Computed values

When GaMn6HfGe5 [P6mm] is calculated with DFT (r2SCAN), the volume is 14.1 Å3/atom.
When Ca3La3Pt4 [R-3] is calculated with r2SCAN+rVV10, the average surface energy of the equilibrium crystal shape is 0.946 J m⁻², the surface area fraction of the dominant form on the equilibrium crystal shape is 38 %, the Wulff shape flatness is 1, the elongation of the equilibrium crystal shape is 1.05, the degree of sphericity of the equilibrium crystal habit is 0.95 and the formation energy ΔE_f for a 5 nm crystallite is -0.767 eV/atom.
We ran DFT (r2SCAN) on InPt4Pr [F-43m] and found that its shear modulus G is 52 GPa and its tensile modulus is 140 GPa.
When Hf3BN2 [Cmcm] is calculated with DFT-PBEsol, the formation energy from the elements is -1.52 eV/atom.
When ordered Mg0.125Cd0.875O [P3m1] is calculated with DFT (r2SCAN), the formation energy from the elements is -1.39 eV/atom.
When AgLiI2 [I-42d] is calculated with r2SCAN+rVV10, the volume is 33.4 Å3/atom.
We ran DFT (r2SCAN) on MgTi12Ni4Al8C4 [F-43m] (no spin) and found that its formation energy from the elements is -0.60 eV/atom.
We ran DFT (r2SCAN) on Cd4SiS6 [Cc] and found that its net magnetic moment μ is 0.00 μB per atom.
We ran DFT (r2SCAN) on the (0001) surface of Hf2Te3 [R-3] and found that its electron work function is 3.47 eV.
When the (11-20) surface of cinnabar-type HgSe [P3221] is calculated with DFT (r2SCAN), the surface energy per unit area is 0.18 J m⁻².
When an interstitial Na atom in cubic Mg2Ge is calculated with DFT (r2SCAN) (remark: may include the filling of a band), the E_b of one added Na atom is -1.00 eV and the insertion voltage for a single Na atom is -1.00 V.
We ran r2SCAN+rVV10 on Sc2SeS2 [Immm] and found that its formation energy from the elements is -2.12 eV/atom.
We ran BEEF-vdW, on RPBE's structures on a Ga3Zr2(100) slab [Fdd2] and found that its BEEF-vdW hydrogen adsorption energy E_ads is -0.49 eV.
We ran hybrid DFT (HSE06) on AgMg2AlSe4 [Pmn21] and found that its formation energy from the elements is -1.10 eV/atom.
When Bi3Se5O14F [P21] is calculated with DFT (r2SCAN), the ρ is 5.59 g/cm³, the energy above the convex hull of competing phases is -5 meV/atom and the cohesive energy E_c is 3.72 eV/atom.
When TaHfB3 [Cmcm] is calculated with DFT (r2SCAN), the formation energy from the elements is -0.98 eV/atom.
When Mn3Co3Ga2 [R3m] is calculated with DFT (r2SCAN), the r.m.s. velocity on the Fermi surface is 3.87 10⁵ m/s, the plasma energy along the a direction is 3.43 eV, the b-axis plasma frequency is 3.43 eV and the intraband plasma frequency for c-axis polarisation is 2.07 eV.
We ran DFT (r2SCAN) on Zr7CoO16 [P1] and found that its maximum local magnetic moment is 3.03 μB, its volume magnetization μ_0M is 0.00 T and its E(lowest non-FM order) − E(FM) is -3 meV per magnetic atom.
We ran r2SCAN+U on Mo2CaO4 [Fd-3m] and found that its ρ is 5.15 g/cm³ and its energy above the convex hull of competing phases is 34 meV/atom.
We ran DFT (r2SCAN) on a Ru5TaSc4(215) slab [P4/mmm] and found that its surface energy per unit area is 2.40 J m⁻².
When a Hf3CaN4(021) slab [Cmmm] is calculated with DFT (r2SCAN), the electron work function is 1.71 eV.
We ran r2SCAN+rVV10 on WTaS4 [Pmmn] and found that its calculated band gap is 0.00 eV.
We ran DFT (r2SCAN) on YPd2Bi [Fm-3m] and found that its formation energy from the elements is -0.76 eV/atom.
We ran DFT (r2SCAN) on a monoclinic Mo4O11(001) slab and found that its surface energy per unit area is 0.63 J m⁻².